Hf5Ag3 (space group P4/mmm) (on the lattice of Hf5Pd3) was studied in r²SCAN, where its N(E) within ~0.2 eV of E_F equals 0.717 states/eV per atom.
Within HSE06, monoclinic TiCr2S6 (space group C2/m, #12) (uniaxially strained by +1.5% along [010], zero transverse strain) is found to have a N(E) within ~0.2 eV of E_F of 0.316 states/eV per atom, a spin polarisation near the Fermi level of 38.22 % and a largest single-site spin moment (m_max) of 2.827 μB.
Within SG4, monoclinic PdV2AsTe (space group P21/m, #11) is found to have a N(E) within ~0.2 eV of E_F of 0.783 states/eV per atom.
hexagonal SbSe2 (space group P63/mmc, #194) was studied in r2SCAN+rVV10, where its N(E) within ~0.2 eV of E_F equals 0.499 states/eV per atom.